Q: What does DFT (PBEsol) give for ZrSi2-type LuGe2 (r2SCAN-relaxed structure, c < a < b)?
A: The mean Fermi velocity is 8.37 ×10⁵ m/s.

Task: estimate the DFT (LDA) result for rocksalt GaN co-doped with 4.17% Mg on the cation sublattice and 4.17% O on the anion sublattice (stress-free, Ga46Mg2N46O2 SQS supercell, one configuration) (remark: the same calculation in r2SCAN+rVV10 missed its lab check).
Answer: energy relative to the wurtzite phase 798.9 meV per formula unit

Q: What does r2SCAN+rVV10 give for a single Au atom on unsupported monolayer hexagonal BN with one B vacancy at 4% equibiaxial tensile strain (remark: not checked against measurements; assumes that the spin changes freely; leaving the opening costs more)?
A: The barrier to pass through the sheet from where it lands is 0.64 eV.

Task: estimate the ωB97M-V//ωB97X-D3(BJ) result for gaseous WHF2⁺ (cation of: difluorohydridotungsten).
Answer: ground-state spin multiplicity 3

Task: estimate the HSE06 on r2SCAN geometries result for an O atom (bonded to 4 In; 3.60 Å from the defect) at an O vacancy (charge 0; the missing O was bonded to 1 In and 2 Ga; nearest metals Ga at 1.4 Å, In at 1.9 Å, Ga at 2.0 Å, In at 3.5 Å and In at 3.6 Å) in a-In–Ga–Zn–O with cation ratio In:Ga:Zn = 4:1:1 (remark: such values missed their lab check; a learned potential made the glass; the sign means little, as η is near 1).
Answer: quadrupole coupling C_Q of ¹⁷O 1.84 MHz

Q: What does rev-vdW-DF2//r2SCAN+rVV10 give for the reaction [C4H7O2]* + HfCp(NMe2)3 → NMe2* + [C4H7O2]Hf(C5H5)(NMe2)2* (HfCp(NMe2)3 = (cyclopentadienyl)tris(dimethylamido)hafnium) at a full inhibitor layer of butanoic acid (bound by nPrCOOH + OH* → C4H7O2* + H2O; 5.0 per nm²), less one molecule per cell, on amorphous HfO2 with 6.7 OH per nm² (1.19 nm² cell) (remark: not checked against measurements; from a constrained structure, not a true saddle; one patch of a glass that a learned potential made)?
A: The transition-state energy (relative to the separated reactants) is 3.55 eV and the activation barrier (from the adsorbed state) is 4.35 eV.

Q: What does PBE0-D3(BJ)/SMD//B3LYP-D4 give for the aqueous-phase reaction between HF and Zr(OH)3(NH2) forming NH3 and ZrF(OH)3 (in pure water, 1 M undissociated molecules, continuum solvation only) (remark: checked against only a few measurements; the continuum hydrates HF too weakly)?
A: The Gibbs energy of reaction at 25 °C is -114.5 kJ/mol.

Q: What does DFT (r2SCAN) give for a S substitutional on O (S_{O}) in monoclinic ZrO2 [P21/c] (Wyckoff 4e, neighbour shell 3 × Zr + 1 × O, d_avg = 2.21 Å)?
A: The distance from the S atom to its nearest neighbour, Zr (charge -2) is 2.38 Å and the displacement of the S atom from the lattice site (charge -2) is 1.13 Å.

Task: estimate the HSE06-D3(BJ)//r2SCAN+rVV10 result for the reaction Al* + 3 F* + CH4(g) → Al vacancy + AlF2(CH3)(g) + HF(g) at a top Al atom (originally bonded to 5 F) on α-AlF3(11-20) (periodic surface cell, 1.39 nm² in area) (remark: r2SCAN+rVV10 missed its lab check on which materials etch).
Answer: overall reaction energy per atom removed 5.54 eV

Task: estimate the scalar-relativistic CCSD(T) result for a neutral Ca atom interacting with a neutral As atom in vacuum (lowest electronic state found, relative to the separated-atom limit) (remark: not checked against measurements).
Answer: interaction energy (1.1 Å apart) 76.27 eV, interaction energy (1.2 Å apart) 50.30 eV, interaction energy (1.3 Å apart) 33.54 eV, interaction energy (1.4 Å apart) 22.71 eV, interaction energy (1.5 Å apart) 15.61 eV and interaction energy (1.6 Å apart) 10.83 eV

Q: What does B2GP-PLYP-D3(BJ)//ωB97X-D3(BJ) give for gaseous Mo(OH)2⁺ (quartet, cation of: dihydroxomolybdenum) (remark: the doublet is spin-contaminated, so the true gap may differ much)?
A: The electronic energy of the doublet relative to the quartet is 0.53 eV.

Q: What does rev-vdW-DF2 give for the reaction AlH2(CH3)* → AlH(CH3)* + H* on Al-terminated Al3Ta(110)?
A: The Al-H distance in the transition state (breaking bond) is 3.02 Å, the magnitude of the transition state's imaginary frequency (rigid slab) is 427 cm-1, the net Bader charge on the adsorbate in the transition state is -1.09 e and the zero-point correction to the forward barrier is -0.08 eV.

Q: What does transition-state theory on rev-vdW-DF2//r2SCAN+rVV10 give for tetrakis(dimethylamido)hafnium adsorbed on TiN(111), with a full layer of O in the places of the next N, and H on one O in three (0.93 nm² cell, gas at 10 Pa) (remark: not checked against measurements; a lower, reacted state exists)?
A: The log10 of the equilibrium fractional coverage by the intact molecule, ignoring reactions (250 °C) is -9.9.

Task: estimate the r2SCAN ΔSCF result for an In atom (neighbours O at 2.05, 2.09, 2.36 and 2.43 Å; H at 1.69 Å; nearest metal Ga at 3.12 Å; 1.69 Å from the defect) at an O vacancy holding two H (charge 0; as two H on metals; the missing O was bonded to 2 In and 1 Ga; nearest metals In at 2.0 Å, Ga at 2.0 Å, In at 2.9 Å, Ga at 3.6 Å and Ga at 3.9 Å) in amorphous form of InGaZnO4 (remark: not checked against measurements; a learned potential made the glass; includes a lasting rearrangement of the glass).
Answer: core-level In 3d binding-energy shift (relative to its element's mean in the defect-free film) -0.22 eV

Task: estimate the detailed balance with unit sticking on rev-vdW-DF2 result for Al(C2H5)2(EtCp) adsorbed on Al/Co-terminated CoAl(110) (remark: this method missed its lab check on binding energies).
Answer: log10 of the desorption rate constant in s⁻¹ (200 °C) -11.5, log10 of the desorption rate constant in s⁻¹ (300 °C) -5.8 and log10 of the desorption rate constant in s⁻¹ (400 °C) -1.8

Q: What does hybrid DFT (HSE06) give for a C substitutional on O neighboring a C substitutional on O (C_{O}–C_{O}) in α-quartz SiO2 (charge +1, spin 1/2, about C1 symmetry, nucleus: O with 2 Si at 1.57 to 1.64 Å, 2.98 Å from the atom with the most spin) (remark: this charge is never the stable one)?
A: The principal ¹⁷O hyperfine value (smallest in size) is 2.10 MHz, the principal ¹⁷O hyperfine value (middle in size) is 2.51 MHz, the principal ¹⁷O hyperfine value (largest in size) is -16.1 MHz and the core-polarization part of the isotropic ¹⁷O hyperfine coupling is 4.67 MHz.

Q: What does RPBE//r2SCAN+rVV10 give for the etch step (*Si)3SiH + HF(g) + H2O(g) → (*Si)2SiHF + *SiH + H2O(g) (HF breaking the Si-Si back bond, with H2O as the proton's relay) on Si(111):H with one H per top Si (periodic surface cell, 1.15 nm² in area) (remark: r2SCAN+rVV10 missed its lab check on barriers)?
A: The activation barrier (from the adsorbed state) is 2.34 eV, the transition-state energy (relative to the separated reactants) is 2.15 eV and the reverse barrier (from the adsorbed products) is 2.00 eV.

Task: estimate the r2SCAN+rVV10 result for an unsupported (11-20) slab of corundum-type α-Al2O3 (space group R-3c) containing 6 cation layers (top and bottom surfaces each with 2 HF added per 36 Å², Miller indices of the 4.8 × 4.8 × 13.0 Å cell) (remark: not checked against measurements).
Answer: change from the bulk in the spacing between cation layers 1 and 2 (counted from the surface, mean of both faces) 0.5 %, change from the bulk in the spacing between cation layers 2 and 3 (counted from the surface, mean of both faces) 0.0 % and change from the bulk in the spacing between cation layers 3 and 4 (counted from the surface, mean of both faces) 0.0 %

Q: What does DFT (r2SCAN) give for a Ga atom (bonded to 4 O at 1.81 to 1.90 Å) in amorphous form of Ga2O3 (quenched structure 3, no defects) (remark: such values missed their lab check; a learned potential made the glass)?
A: The quadrupole coupling C_Q of ⁷¹Ga is -21.6 MHz and the field-gradient asymmetry η is 0.32.

Task: estimate the ωB97X-D3(BJ) result for gaseous Si(allyl)Me3⁺ (doublet, cation of: (allyl)trimethylsilane).
Answer: shortest Si-C distance (center to ligand) 1.847 Å, longest Si-C distance (center to ligand) 3.561 Å, smallest C-Si-C angle 114 degrees, largest C-Si-C angle 115 degrees, smallest C-Si-allyl angle 87 degrees and largest C-Si-allyl angle 125 degrees

Q: What does r2SCAN-D4//ωB97X-D3(BJ) give for the gas-phase dissociative ionization e⁻ + ZrH2Cl → ZrH2 + Cl⁺ + 2 e⁻ (remark: not checked against measurements; a structure keeps a stray imaginary mode)?
A: The thermochemical threshold energy at 0 K is 18.32 eV.

Task: estimate the harmonic transition-state theory on optB88-vdW//rev-vdW-DF2 result for the reaction AlHCl2* → AlHCl* + Cl* on Al-terminated θ-CuAl2(001) (remark: the same calculation in rev-vdW-DF2 missed its lab check on barriers).
Answer: log10 of the forward rate constant in s⁻¹ (200 °C) 10.5, log10 of the forward rate constant in s⁻¹ (300 °C) 10.9, log10 of the forward rate constant in s⁻¹ (400 °C) 11.1, log10 of the backward rate constant in s⁻¹ (300 °C, per site at unit coverages) 10.1 and log10 of the reaction probability per collision from the gas (300 °C) 0.0

Task: estimate the hybrid DFT (HSE06) result for MoPt2 [Immm] (remark: not checked against measurements; the lattice has imaginary phonons at 295 K in one or more functionals).
Answer: Fermi surface area summed over both spins 35.5 Å⁻², mean Fermi velocity 7.36 ×10⁵ m/s and density of states at the Fermi level 0.512 states/(eV atom)

Task: estimate the detailed balance with unit sticking on rev-vdW-DF2 result for SiF4/C49-TiSi2(021) (Si-terminated, a < c < b) (remark: this method missed its lab check on binding energies).
Answer: log10 of the desorption rate constant in s⁻¹ (200 °C) 13.3, log10 of the desorption rate constant in s⁻¹ (300 °C) 13.4 and log10 of the desorption rate constant in s⁻¹ (400 °C) 13.5